Calculated properties

We ran r2SCAN + SOC on electrons in Ba4BiPO (space group I4mm) (remark: The undoped crystal's own electrons and holes change the coefficient by 10 μV/K or more up to 10¹⁸ per cm³ at 600 K and up to 10¹⁹ at 900 K, and the second set's often at heavier doping and lower temperature too. Those values hang on the gap, and on giving electrons and holes the same relaxation time. r2SCAN usually makes a gap too narrow. HSE06 gives these bands a gap of 0.69 eV) and found that its thermopower S with 1e+18 carriers/cm³ at 600 K is -427 uV/K, its thermopower S with 1e+19 carriers/cm³ at 600 K is -255 uV/K and its thermopower S with 1e+20 carriers/cm³ at 600 K is -105 uV/K.
When holes in KHC3O2 (space group P21/c, #14) is calculated with r2SCAN + SOC (remark: The holes are so heavy that they may hop rather than move in bands, which the calculation assumes), the thermopower S with 1e+18 carriers/cm³ at 600 K is 820 uV/K, the thermopower S with 1e+19 carriers/cm³ at 600 K is 622 uV/K, the thermopower S with 1e+20 carriers/cm³ at 600 K is 423 uV/K and the thermopower S with 1e+21 carriers/cm³ at 600 K is 218 uV/K.